First-principles data

Formula & Symmetry & Case & Theory & Remark & Result \\
\hline
NiAl & Pm-3m, cubic & randomly distributed substitutional Nb on Al sites, 6% Al-site defects, equivalent to 2.8 in every 100 lattice sites, spins initialized ferromagnetically, lattice vibrations neglected, direction-averaged & r²SCAN + Kubo-Greenwood on PBEsol geometries & this functional tends to overestimate metals' moments & ρ0↑ (↑ = spin parallel to the starting moments) 75 μΩ cm; spin-down residual resistivity (spin antiparallel to the initial moments) 70 μΩ cm \\
Ni3Al & Pm-3m, cubic & randomly distributed substitutional Ni on Al sites, 23% Al-site defects, equivalent to 5.8 in every 100 lattice sites, spins initialized ferromagnetically, lattice vibrations neglected, direction-averaged & PBEsol + Kubo-Greenwood & the extrapolation to zero broadening is over 20% unsure; spin-orbit coupling, which is left out, would probably raise it; functionals differ widely on it; any ferromagnetism of this host is weak, and may not be real & ρ0↑ (↑ = spin parallel to the starting moments) 74 μΩ cm; spin-down residual resistivity (spin antiparallel to the initial moments) 85 μΩ cm \\
Al2Ti & Cmmm, orthorhombic & anti-site disordering, LRO parameter S = -0.01 (S = 1 ordered, S = 0 random), ferromagnetic starting moments, static lattice, direction-averaged & PBEsol + Kubo-Greenwood & not checked against measurements; relaxed without spin & ρ0↑ (↑ = spin parallel to the starting moments) 290 μΩ cm; spin-down residual resistivity (spin antiparallel to the initial moments) 290 μΩ cm \\
amorphous Ni45Al30O25 & - & melt-quenched, begun with parallel moments, atoms at rest & LDA + Kubo-Greenwood on PBEsol geometries & the same calculation in PBEsol missed its lab check on glasses; its elements have begun to separate, so it may depend on the cell's size; a learned potential made the glass & channel-resolved ρ0, spin parallel to the initial moments 440 μΩ cm; spin-resolved residual resistivity, spin antiparallel to the initial moments 470 μΩ cm \\
CoAl & Pm-3m, cubic & randomly distributed substitutional Al on Co sites, 12% Co-site defects, equivalent to 6.1 in every 100 lattice sites, spins initialized ferromagnetically, lattice vibrations neglected, direction-averaged & r²SCAN + Kubo-Greenwood on PBEsol geometries & this functional tends to overestimate metals' moments & ρ0↑ (↑ = spin parallel to the starting moments) 83 μΩ cm; spin-down residual resistivity (spin antiparallel to the initial moments) 260 μΩ cm \\
Ni5Al3 & Cmmm, orthorhombic & randomly distributed substitutional Ni on Al sites, 17% Al-site defects, equivalent to 6.2 in every 100 lattice sites, spins initialized ferromagnetically, lattice vibrations neglected, direction-averaged & PBEsol + Kubo-Greenwood & - & ρ0↑ (↑ = spin parallel to the starting moments) 140 μΩ cm; spin-down residual resistivity (spin antiparallel to the initial moments) 140 μΩ cm \\
Cr3Si & Pm-3n, cubic & randomly distributed substitutional Si on Cr sites, 8% Cr-site defects, equivalent to 6.2 in every 100 lattice sites, spins initialized ferromagnetically, lattice vibrations neglected, direction-averaged & r²SCAN + Kubo-Greenwood on PBEsol geometries & some moments ended antiparallel, which may not be the lowest order; this functional tends to overestimate metals' moments & ρ0↑ (↑ = spin parallel to the starting moments) 150 μΩ cm; spin-down residual resistivity (spin antiparallel to the initial moments) 160 μΩ cm \\
Ti5Si3 & P63/mcm, hexagonal & Ti lattice sites left vacant at random, 10% Ti-site defects, equivalent to 6.2 in every 100 lattice sites, spins initialized ferromagnetically, lattice vibrations neglected, direction-averaged & r²SCAN + Kubo-Greenwood on PBEsol geometries & the host has few or slow carriers, so it may be off severalfold; some moments ended antiparallel, which may not be the lowest order; this functional tends to overestimate metals' moments; relaxed without spin & ρ0↑ (↑ = spin parallel to the starting moments) 520 μΩ cm; spin-down residual resistivity (spin antiparallel to the initial moments) 520 μΩ cm \\